First-principles data

Crystal  Symmetry  Functional  Remark  Result
intermetallic CaIrSn₃  I4mm, no. 107  PET-OMAD-S (machine-learned potential)  -  elastic constant C11 78.77 GPa; elastic constant C12 66.15 GPa; elastic constant C13 71.79 GPa; elastic constant C33 105.4 GPa; elastic constant C44 -1.01 GPa
silver aluminum selenide (AgAl₅Se₈)  P4̄2m, no. 111  PET-OMAD-S+D3(BJ) (machine-learned potential)  -  elastic constant C11 72.46 GPa; elastic constant C12 43.80 GPa; elastic constant C13 28.47 GPa; elastic constant C33 51.53 GPa; elastic constant C44 -26.79 GPa; max. Γ phonon freq. (computed cell) 427.1 1/cm
RbNa2TaSe4  I-42m  PET-MAD-S 1.6 (machine-learned potential)  -  elastic constant C11 40.76 GPa; elastic constant C12 15.31 GPa; elastic constant C13 12.15 GPa; elastic constant C33 24.42 GPa; elastic constant C44 5.33 GPa
cesium copper bromide (CsCuBr₃)  I4/mmm, no. 139  PBEsol  -  elastic constant C11 38.00 GPa; elastic constant C12 13.22 GPa; elastic constant C13 6.94 GPa; elastic constant C33 27.50 GPa; elastic constant C44 9.84 GPa
intermetallic CoCu₆Al  R3̄m, no. 166  EAM (force field)  -  elastic constant C11 207.9 GPa; elastic constant C12 101.5 GPa; elastic constant C13 75.17 GPa; elastic constant C33 229.7 GPa; elastic constant C44 25.79 GPa
copper indium antimonide (CuIn₆Sb₂)  P6̄2m, no. 189  MACE-MPA-0 (machine-learned potential)  -  elastic constant C11 48.31 GPa; elastic constant C12 52.45 GPa; elastic constant C13 34.68 GPa; elastic constant C33 43.31 GPa; elastic constant C44 8.94 GPa
strontium ruthenium nickel silicide (Sr₂RuNiSi₂)  P4̄m2, no. 115  PET-OMat-S (machine-learned potential)  -  elastic constant C11 106.7 GPa; elastic constant C12 27.06 GPa; elastic constant C13 -0.46 GPa; elastic constant C33 -8.63 GPa; elastic constant C44 -10.36 GPa
Sb₄SiS₈  F4̄3m, no. 216  MACE-MPA-0 (machine-learned potential)  -  elastic constant C11 21.05 GPa; elastic constant C12 33.19 GPa; elastic constant C44 1.61 GPa; max. Γ phonon freq. (computed cell) 324.4 1/cm
RuAl8  I4/mmm  PBEsol  doubtful: the cell is unstable against strain in DFT  elastic constant C11 107.3 GPa; elastic constant C12 125.2 GPa; elastic constant C13 86.69 GPa; elastic constant C33 155.1 GPa; elastic constant C44 15.20 GPa
intermetallic Ti₃Mo₂Zn  P4/mmm, no. 123  PET-OMat-S (machine-learned potential)  -  elastic constant C11 179.6 GPa; elastic constant C12 119.4 GPa; elastic constant C13 107.1 GPa; elastic constant C33 161.1 GPa; elastic constant C44 -10.14 GPa
intermetallic CoNi₃  R3̄m, no. 166  PBEsol  doubtful: a label or description may not fit the structure that was computed  elastic constant C11 421.0 GPa; elastic constant C12 159.2 GPa; elastic constant C13 127.3 GPa; elastic constant C33 441.4 GPa; elastic constant C44 98.03 GPa
ruthenium germanide (Ru₃Ge)  P6₃/mmc, no. 194  HSE06  -  elastic constant C11 330.5 GPa; elastic constant C12 299.7 GPa; elastic constant C13 215.3 GPa; elastic constant C33 497.4 GPa; elastic constant C44 -7.68 GPa
strontium tin antimonide (Sr₂SnSb₂)  P4/mbm, no. 127  PBEsol  doubtful: the cell is unstable against strain in DFT  elastic constant C11 -1.13 GPa; elastic constant C12 97.58 GPa; elastic constant C13 24.96 GPa; elastic constant C33 77.56 GPa; elastic constant C44 22.16 GPa
LaAgSeTe  R-3m  SevenNet-0+D3(BJ) (machine-learned potential)  doubtful: the cell is unstable against strain in DFT  elastic constant C11 68.52 GPa; elastic constant C12 49.47 GPa; elastic constant C13 43.74 GPa; elastic constant C33 60.11 GPa; elastic constant C44 -13.61 GPa
CsSrTeF  P4/nmm  SevenNet-0 (machine-learned potential)  -  elastic constant C11 56.50 GPa; elastic constant C12 18.66 GPa; elastic constant C13 20.22 GPa; elastic constant C33 70.10 GPa; elastic constant C44 -17.71 GPa; max. Γ phonon freq. (computed cell) 206.6 1/cm
NaLiO2  P-6m2  PBEsol  doubtful  elastic constant C11 -226.2 GPa; elastic constant C12 416.7 GPa
intermetallic HfTiFeIr  F4̄3m, no. 216  PBEsol  -  elastic constant C11 294.5 GPa; elastic constant C12 158.1 GPa; elastic constant C44 67.21 GPa; Hill-averaged Poisson ratio 0.350; polycrystalline longitudinal elastic wave velocity vl 4.724 km/s; polycrystalline shear wave velocity 2.267 km/s
calcium bismuth arsenide (Ca₂BiAs)  P4/mmm, no. 123  PBEsol  -  elastic constant C11 36.12 GPa; elastic constant C12 84.44 GPa; elastic constant C13 17.52 GPa; elastic constant C33 100.8 GPa; elastic constant C44 10.81 GPa
intermetallic Ta₄Ru₅Zn  P4/mmm, no. 123  PBEsol  -  elastic constant C11 272.0 GPa; elastic constant C12 286.2 GPa; elastic constant C13 203.8 GPa; elastic constant C33 356.6 GPa; elastic constant C44 93.89 GPa
tin mercury sulfide (SnHg₃S₄)  I4̄2m, no. 121  PBEsol  doubtful: the cell is unstable against strain in DFT  elastic constant C11 60.34 GPa; elastic constant C12 51.26 GPa; elastic constant C13 49.62 GPa; elastic constant C33 61.52 GPa; elastic constant C44 -14.66 GPa
intermetallic TaPt  P4/mmm, no. 123  EAM (force field)  doubtful: it relaxed to a cell whose proportions differ from the given one's by over 8%  elastic constant C11 350.8 GPa; elastic constant C12 91.95 GPa; elastic constant C13 151.4 GPa; elastic constant C33 243.7 GPa; elastic constant C44 40.60 GPa
ordered ScVGe₀.₅Si₀.₅  P4mm, no. 99  PET-OMat-S (machine-learned potential)  doubtful: the cell is unstable against strain in DFT  elastic constant C11 122.2 GPa; elastic constant C12 129.8 GPa; elastic constant C13 70.48 GPa; elastic constant C33 214.4 GPa; elastic constant C44 65.67 GPa
intermetallic PdCu₂Al  F4̄3m, no. 216  PET-MAD-S 1.6 (machine-learned potential)  -  elastic constant C11 137.4 GPa; elastic constant C12 145.9 GPa; elastic constant C44 85.06 GPa
SnGe₄C  I4̄m2, no. 119  PBEsol  doubtful: the cell is unstable against strain in DFT  elastic constant C11 65.53 GPa; elastic constant C12 107.2 GPa; elastic constant C13 57.45 GPa; elastic constant C33 117.0 GPa; elastic constant C44 46.44 GPa
intermetallic PdCuIn₄  P4/mmm, no. 123  r2SCAN  -  elastic constant C11 121.9 GPa; elastic constant C12 53.06 GPa; elastic constant C13 57.42 GPa; elastic constant C33 132.9 GPa
gold indium antimonide (AuInSb)  F4̄3m, no. 216  PET-OMat-S (machine-learned potential)  -  elastic constant C11 64.95 GPa; elastic constant C12 54.74 GPa; elastic constant C44 -6.13 GPa
Na₂LiPSe₄  I4̄, no. 82  PBEsol  doubtful: the cell is unstable against strain in DFT  elastic constant C11 44.94 GPa; elastic constant C12 17.78 GPa; elastic constant C13 18.74 GPa; elastic constant C33 27.62 GPa; elastic constant C44 11.59 GPa
tantalum niobium carbide (Ta₂Nb₂C₃)  R3̄m, no. 166  PBEsol  doubtful: the cell is unstable against strain in DFT  elastic constant C11 495.3 GPa; elastic constant C12 210.8 GPa; elastic constant C13 157.8 GPa; elastic constant C33 504.1 GPa; elastic constant C44 -126.5 GPa
cesium chromium fluoride (Cs₃CrF₆)  Fm3̄m, no. 225  PBEsol  -  elastic constant C11 76.76 GPa; elastic constant C12 14.55 GPa; elastic constant C44 0.13 GPa; max. Γ phonon freq. (computed cell) 529.1 1/cm; largest on-site spin moment 2.499 μB
Pt2Ni5  I4/mmm  SevenNet-l3i5 (machine-learned potential)  -  elastic constant C11 371.7 GPa; elastic constant C12 160.2 GPa; elastic constant C13 230.2 GPa; elastic constant C33 263.1 GPa; elastic constant C44 -1.13 GPa
Ti5Ta  P-62m  PBEsol  doubtful: the cell is unstable against strain in DFT  elastic constant C11 40.88 GPa; elastic constant C12 251.6 GPa; elastic constant C13 94.53 GPa; elastic constant C33 216.8 GPa; elastic constant C44 22.26 GPa
T-YNbO₄  -  SevenNet-l3i5 (machine-learned potential)  doubtful: the cell is unstable against strain in DFT  elastic constant C11 228.2 GPa; elastic constant C12 111.7 GPa; elastic constant C13 71.45 GPa; elastic constant C33 194.5 GPa; elastic constant C44 34.44 GPa